Computed values

the Σ51 (551)[1-10] symmetric tilt grain boundary in rock-salt TiC; LAK + Landauer transport (remark: the same calculation in r2SCAN missed its lab check on pure metals' clean boundaries); resistance-area product 8.62 fΩ m²; ⟨R⟩, average electron reflection probability 73.8 %; specific Landauer conductance (per unit area) 0.08554 ×10¹⁵ S/m²
a shorted capacitor of polar (Pca21) Hf0.5Zr0.5O2 (001) between Mo(110) electrodes, 8 cation planes thick, ordered alloy, bcc Mo strained to fit the film, abrupt single-domain model, polarization counted from cubic fluorite, with Al in place of all the outermost cations and 1/2 O removed for each outermost cation at its top interface, polarized toward the top interface; r2SCAN+rVV10 (remark: not checked against measurements); out-of-plane electric field Ez inside the film (negative if antiparallel to P) -3.5 MV/cm
Ge-doped polar orthorhombic Hf₀.₅Zr₀.₅O₂ (Pca2₁) with Ge on 6.25% of cation sites, (111) film, -2% epitaxial strain, one Hf₁₅Zr₁₅Ge₂O₆₄ SQS supercell; LDA (remark: not checked against measurements); ⟨ε^S⟩, static relative permittivity 23.2; out-of-plane static dielectric constant at fixed strain 25.4; average ion-clamped dielectric constant ε∞ 5.30; static dielectric constant along the long a axis at fixed strain 19.2; static dielectric constant along b at fixed strain 24.4; static k value along the polar c axis at fixed strain 26.2
bare RuAl(110), C atom (bonded to 3 H and C; one of 2 alike) of intact adsorbed HNEt2, coverage 1.00 per nm²; r2SCAN+rVV10; shortest C–H bond 1.09 Å; longest C–H bond 1.11 Å; C–C bond length 1.51 Å; vertical distance above the highest heavy atom of the adsorbate-free surface 3.0 Å
Al adatom on freestanding pristine 1H-MoS₂ monolayer, biaxially stretched by 6%, adsorption site, 81-atom periodic sheet; HSE06+rVV10 on r2SCAN+rVV10 geometries (remark: the spin state depends on the k-mesh); E_HOMO − E_vac (atom side) -5.52 eV; lowest unoccupied eigenvalue aligned to the electrostatic vacuum potential on the atom's side -5.06 eV
Co (P63/mmc), cleavage through a sheet of Re on Co sites in the (0001) plane, 4.78 Re per nm² or 1 per 4 primitive cells of the plane, neutral cell, cut between atomic planes 1.98 Å apart; PBEsol (remark: this method missed its lab check); change in relaxed work of separation per Re atom (bulk-to-surface segregation energy, negative if embrittling) 0.33 eV; relative change in relaxed work of separation with respect to the pure crystal 5.0 %
an isolated pair of neutral In and W atoms, lowest electronic state found; scalar-relativistic r2SCAN; E(next) − E(lowest) for the electron configurations found at R = 1.8 Å 0.21 eV; E(next) − E(lowest) for the electron configurations found at R = 2 Å 0.49 eV; E(next) − E(lowest) for the electron configurations found at R = 2.2 Å 0.23 eV; E(next) − E(lowest) for the electron configurations found at R = 2.4 Å 0.19 eV; E(next) − E(lowest) for the electron configurations found at R = 2.6 Å 0.47 eV
A-La₂O₃, H at an interstitial site (Hᵢ), charge 0, spin 1/2, about D3d symmetry, nucleus: La with 7 O at 2.37 to 2.74 Å and 1 H at 2.74 Å, 2.74 Å from the atom with the most spin, mean of 6 alike; HSE06 (remark: this charge is never the stable one; the isotropic part lacks core polarization); smallest-magnitude principal value of the HFC tensor A(¹³⁹La) -18.1 MHz; intermediate-magnitude principal value of the ¹³⁹La hyperfine tensor -19.6 MHz; principal ¹³⁹La hyperfine coupling of largest magnitude -19.6 MHz
gaseous Cr(OH), name: hydroxochromium; ωB97M-V//ωB97X-D3(BJ); proportion of Cr 4s character in the extra electron's orbital in the optimised anion structure 85 %; added-electron orbital character not attributable to occupied free-atom shells (geometry-optimized anion) 11 %; rms radius of the added electron's orbital at the anion equilibrium geometry 2.7 Å
amorphous phase of In-Ga-Zn-O with 2:1:3 cation stoichiometry, O vacancy holding one H (charge 0; as H on metal; the missing O was bonded to 2 In, 1 Ga and 1 Zn; nearest metals Zn at 2.1 Å, In at 2.2 Å, In at 2.2 Å, Ga at 2.2 Å and Zn at 3.4 Å); LAK on r2SCAN geometries (remark: not checked against measurements; a learned potential made the glass; this form is never the stable one in HSE06); square root of the second central moment of the full EPR spectrum due to In, Ga and H hyperfine interactions 140.8 mT; standard deviation σ of the entire In, Ga and H hyperfine pattern in ESR after removing the nucleus with the largest contribution 40.7 mT; normalized participation ratio of the spin density (~160-atom cell) 0.058
aqueous conversion of [Zn(C2H7NO)2(H2O)2]²⁺ (octahedral, singlet, ligand bound by 2 alcohol OH and 2 amine N, protonated at coordinated alcohol O ×2) to [Zn(C2H7NO)2(H2O)3]²⁺ (octahedral, singlet, ligand bound by 1 alcohol OH and 2 amine N, protonated at alcohol O and coordinated alcohol O), balanced by liquid water; ligand, in any protonation state: ethanolamine; r2SCAN-D4/SMD//B3LYP-D4 with no outer waters (remark: not checked against measurements); ΔG° at 25 °C 13.7 kJ mol⁻¹
Br⁻ production by DEA to gas-phase IrCl₃Br with IrCl₃ as the neutral fragment; ωB97M-V//ωB97X-D3(BJ) (remark: not checked against measurements; a ground state's spin is unsure); thermodynamic energy threshold E_thr at 0 K -1.71 eV
interstitial O near the interface of amorphous Al2O3 on amorphous InGa3Zn2O8, 2.9 Å into the amorphous Al2O3 from interface 2, bonded to 4 Al at charge +2, bonded to 3 Al at charge -2; HSE06 (remark: one site in one model; this method missed its lab check); effective correlation energy U_eff at charge state 0 1.61 eV; effective correlation energy U_eff at charge state -1 -0.23 eV
cubic Rh (Fm3̄m), Al_Rh-O_i pair, 108 atoms in the defect-free supercell; r2SCAN; pair separation r(Al–O) for the most stable structure identified 1.76 Å
bare wurtzite ZnO(10-10), Cl atom (bonded to 2 Zn of the surface) of the adsorbed product of the step MoO2Cl* → MoO2* + Cl* (earlier: MoO2Cl2 dissociates at its bond to Cl), coverage 0.75 per nm²; r2SCAN on r2SCAN+rVV10 geometries (remark: the product may have lower forms); Bader effective charge of chlorine in the ground state -0.58 e; final-state Bader charge of Cl, including the core-hole charge 0.08 e; core-hole-induced increase in the adsorbate's Bader electron count (overestimates CT) 0.33
diamond cubic Si, N–N defect pair (Nᵢ–Nᵢ), charge 0, C2h symmetry, local vibrational mode: the highest of 8, shared by the defect's N and N; HSE06 at r2SCAN's lattice; harmonic wavenumber for a supercell of 64 lattice sites with single-k-point sampling 1091 1/cm
AlH₃(ads) on Al₃Sc(111) with Al/Sc termination; RPBE//rev-vdW-DF2 (remark: the same calculation in rev-vdW-DF2 missed its lab check; some starts fell apart, so it may be short-lived); binding energy to the surface (negative if bound) -1.43 eV; ΔEf vs. Al(s) and H₂(g) -0.13 eV
gas-phase reaction SiH3(NHiPr) → SiH2 + iPrNH2; ωB97M-V//PBE0-D3(BJ) (remark: not checked against measurements); ΔH_rxn at 298 K 268.7 kJ mol⁻¹; ΔrG (298 K, 1 bar) 225 kJ mol⁻¹; ΔrG (500 K, 1 bar) 194 kJ mol⁻¹; ΔrG (700 K, 1 bar) 164 kJ mol⁻¹
a Ga vacancy with added 2 H near the interface of amorphous SiO2 on amorphous InGaZnO4, 2.6 Å into the amorphous InGaZnO4 from interface 1; HSE06 (remark: one site in one model); M_tot (spin) for charge state +2 3 μ_B; Hirshfeld spin on the main spin-bearing atom, O, q = +2 0.87 μ_B
hydrolytic cleavage of the gallium–nitrogen bond of the GaN model compound Ga(OH)₂(H₂O)-NH₂ by H₃O⁺ in aqueous acid, extra explicit H2O: 3, etchant: 1 mol/L, reaction type: hydrolysis; LC-ωPBE-D3(BJ)/SMD//B3LYP-D4 (remark: this method missed its lab check; includes the metal's uptake of water; the metal may hold too few waters); G(reactant complex) − G(separated reactants) at 25 °C 2.3 kJ mol⁻¹; Gibbs energy of the transition state relative to the separated reactants (Ga-N breaks and H transfer, 25 °C) 48.1 kJ/mol; Gibbs free energy of the product complex relative to the separated reactants at 25 °C -2.0 kJ mol⁻¹
surface reaction SiH₃F_ads → SiH₃_ads + F_ads on single-crystal Ru(0001); harmonic transition-state theory on r2SCAN+rVV10//rev-vdW-DF2 (remark: the same calculation in rev-vdW-DF2 missed its lab check on barriers; it probably has a faster way to split; only an estimate, as no saddle converged; a reactant or product has no intact minimum); 300 °C reverse rate constant per site at unit coverages, log10(k/s⁻¹) 7.6
reaction Ti(N(CH3)2)2* → Ti(N(CH3)2)* + N(CH3)2* on Al-terminated γ-TiAl(110); harmonic transition-state theory on RPBE//rev-vdW-DF2 (remark: may include the slab's own magnetism); log10(k1/s⁻¹), forward step, T = 200 °C 0.3; log10(k1/s⁻¹), forward step, T = 300 °C 2.5; log10(k1/s⁻¹), forward step, T = 400 °C 4.0; 300 °C reverse rate constant per site at unit coverages, log10(k/s⁻¹) 9.1
gaseous WCl5(OEt), name: pentachloro(ethoxo)tungsten; binary-encounter-Bethe (BEB) theory on Hartree-Fock orbitals with an ωB97M-V threshold (remark: not checked against measurements; Hartree-Fock's electronic state may differ from DFT's); rate coefficient for ionization by electron impact (Maxwell–Boltzmann distribution, k_BT_e = 2 eV) 3.1e-16 m³/s; rate coefficient for ionization by electron impact (Maxwell–Boltzmann distribution, k_BT_e = 3 eV) 3.3e-15 m³/s; rate coefficient for ionization by electron impact (Maxwell–Boltzmann distribution, k_BT_e = 5 eV) 2.7e-14 m³/s; rate coefficient for ionization by electron impact (Maxwell–Boltzmann distribution, k_BT_e = 10 eV) 1.6e-13 m³/s
N3≡Si• dangling bond near the Si₃N₄/GaN polar-face interfaces, 5.1 Å into the amorphous Si3N4 from interface 2, the N face, (000-1), of GaN against Si3N4, total charge 0, reaction: Si• + H2 → Si-H + H; r2SCAN (remark: one path at one site in one model; not checked against measurements); energy barrier from the initial state to the transition state 0.40 eV; back-reaction barrier, Eb,rev 0.12 eV; energy difference between final and initial states, E_f − Ei 0.28 eV